Simulation summary

## Mo(211) + 12.4 Br/nm² (adsorbed on the bare surface), periodic surface cell, 0.97 nm² in area
r²SCAN+rVV10 results
remark: a rebuilt layer, which a real surface needn't reach; r2SCAN+rVV10's magnetism here may be an artefact
number of back bonds broken in the simulation cell: 5

## reconstructed fluorinated wurtzite ZnO(10-10) surface bearing F, after replacement of 1.5 O atoms per nm² with 2 F each, periodic surface cell, 1.34 nm² in area
r²SCAN+rVV10 results
remark: a rebuilt layer, which a real surface needn't reach
number of back bonds broken in the simulation cell: 15

## previously adsorbate-free (110) face of rutile-structure SnO2 in which 2 bromine atoms take the place of each of 7.0 oxygen atoms per nm², periodic surface cell, 1.29 nm² in area
r²SCAN+rVV10 results
remark: a rebuilt layer, which a real surface needn't reach; sensitive to the slab's thickness
number of back bonds broken in the simulation cell: 20

## Ir(100) + 10.2 Br/nm² (adsorbed on the bare surface), periodic surface cell, 1.18 nm² in area
r²SCAN+rVV10 results
number of back bonds broken in the simulation cell: 0

## initially clean α-Al2O3(0001) slab in which 2.9 oxygen atoms per nm² have each been exchanged for 2 Br, periodic surface cell, 1.37 nm² in area
r²SCAN+rVV10 results
remark: a rebuilt layer, which a real surface needn't reach
number of back bonds broken in the simulation cell: 5

## initially bare amorphous InGaZnO4, after adsorbing 6.0 HCl per nm², 1.16 nm² cell
r²SCAN+rVV10 results
remark: a rebuilt layer, which a real surface needn't reach; one patch of a glass that a learned potential made
number of back bonds broken in the simulation cell: 8

## initially clean Si(100)-p(2×2) with buckled dimers after adsorption of 10.2 I atoms per nm², periodic surface cell, 1.18 nm² in area
r²SCAN+rVV10 results
remark: a rebuilt layer, which a real surface needn't reach
number of back bonds broken in the simulation cell: 6

## HCl-covered rutile GeO2(110) (8.4 HCl/nm², initially bare), periodic surface cell, 1.07 nm² in area
r²SCAN+rVV10 results
remark: sensitive to the slab's thickness
number of back bonds broken in the simulation cell: 0

## GaN(10-10) with 2.0 × 10¹⁴ OH cm⁻² replaced by Br, starting from one OH per top Ga and one H per top N, periodic surface cell, 0.99 nm² in area
r²SCAN+rVV10 results
number of back bonds broken in the simulation cell: 0

## bare SrO-terminated tetragonal SrTiO3(001) after adsorption of 7.4 HCl per nm², periodic surface cell, 1.21 nm² in area
r²SCAN+rVV10 results
remark: a rebuilt layer, which a real surface needn't reach
number of back bonds broken in the simulation cell: 21

## AlN(10-10) with 6.5 × 10¹⁴ NH2 cm⁻² replaced by Br, starting from one NH2 per top Al and one H per top N, periodic surface cell, 0.93 nm² in area
r²SCAN+rVV10 results
number of back bonds broken in the simulation cell: 0

## β-Si3N4(10-10) terminated by 4.5 NH2 and 4.5 NH per nm², after substitution of 1.5 NH2 per nm² by Br, periodic surface cell, 1.32 nm² in area
r²SCAN+rVV10 results
number of back bonds broken in the simulation cell: 0

## C54-type TiSi2(001), clean and reconstructed, after O adsorption at 15.3 nm⁻², periodic surface cell, 1.57 nm² in area
r²SCAN+rVV10 results
remark: a rebuilt layer, which a real surface needn't reach
number of back bonds broken in the simulation cell: 56

## initially bare cubic TaN(100), after adsorbing 1.3 H per nm², 0.77 nm² cell
r²SCAN+rVV10 results
remark: the starting surface has a lower form
number of back bonds broken in the simulation cell: 0

## initially bare bixbyite In2O3(111), after adsorbing 10.1 HCl per nm², 1.78 nm² cell
r²SCAN+rVV10 results
remark: a rebuilt layer, which a real surface needn't reach
number of back bonds broken in the simulation cell: 15

## Rh(100) + 7.0 Br/nm² (adsorbed on the bare surface), periodic surface cell, 1.15 nm² in area
r²SCAN+rVV10 results
remark: its electronic state is in doubt; r2SCAN+rVV10's magnetism here may be an artefact
number of back bonds broken in the simulation cell: 0